MS-B86bl predicts that the (11-20) surface of TaNiSi (R-3m) (5.8 Å film) (remark: doubtful: it includes the strain energy of another functional's geometry) has a surface energy of 2.18 J/m². HISS predicts that a W₂Nb₅Ta(100) slab (I4/mmm) (11.4-Å-thick slab) (remark: doubtful: it includes the strain energy of another functional's geometry) has a surface energy of 2.76 J/m². r²SCAN+rVV10+SOC gives an AlGaAs₂(11-20) slab (P-3m1) (5.6-Å-thick slab) (remark: doubtful: it includes the strain energy of another functional's geometry) a surface energy of 0.77 J/m². BEEF-vdW predicts that the (110) surface of SrSbO2Cl (P21/m) (10.5 Å film) (remark: doubtful: it includes the strain energy of another functional's geometry) has a surface energy of 0.38 J/m². PBEsol+D3(BJ) predicts that a Cd₂ZnBe₃Se₃Te₃(10-10) slab (P31m) (6.1-Å-thick slab) (remark: doubtful: it includes the strain energy of another functional's geometry) has a surface energy of 0.73 J/m². OFR2 gives an Ag₃Sc₂Mg₂(0001) slab (R-3m) (21.3-Å-thick slab) (remark: doubtful: it includes the strain energy of another functional's geometry) a surface energy of 0.83 J/m². HSE predicts that a TiHf₄N₅(100) slab (I4/m) (7.0-Å-thick slab) (remark: doubtful: it includes the strain energy of another functional's geometry) has a surface energy of 2.09 J/m². r²SCAN+SOC predicts that a HfGe(001) slab (Fm-3m) (16.1-Å-thick slab) has a surface energy of 1.02 J/m². r²SCAN+SOC predicts that a Ru₂LaSi₂N(100) slab (I4/mmm) (6.1-Å-thick slab) has a surface energy of 2.07 J/m². r²SCAN predicts that the (110) surface of TaCuZn2 (P4/mmm) (5.9 Å film) has a surface energy of 1.99 J/m². r²SCAN gives the (11-20) surface of BaLaTe2 (R-3m) (4.6 Å film) a surface energy of 0.60 J/m². SG4 predicts that a Pb₃S₂Se(010) slab (Immm) (12.0-Å-thick slab) (remark: doubtful: it includes the strain energy of another functional's geometry) has a surface energy of 0.18 J/m².